Simulation summary

## RhCu5 in Cmmm, (100) surface, 7.3 Å film
r2SCAN meta-GGA results
average nearest-neighbor distance: 2.493 angstrom
distance between the top and bottom atomic planes of the slab: 5.490 angstrom
separation of the closest pair of atoms: 2.473 angstrom

## HfIn7Bi8 in Imm2, middle pair
DFT (PBEsol) results
shortest Hf–Hf distance: 3.976 angstrom